{"formula": "a-SiO₂ with OH coverage of 4.1 nm⁻²", "case": "C atom (in a molecule with no bond to the surface; bonded to 2 H, C and P) of intact adsorbed BuPO3H2, adsorbed at an areal density of 0.69/nm²", "xc": "r²SCAN+rVV10", "remark": "one small patch, and a learned potential made the glass; the surface is metastable, as it has a lower form", "internuclear distance of the carbon-hydrogen bond [angstrom]": 1.09, "bond distance R(C–C) [angstrom]": 1.53, "internuclear distance of the carbon-phosphorus bond [angstrom]": 1.78, "height relative to the topmost heavy atom of the surface before adsorption [angstrom]": -0.8}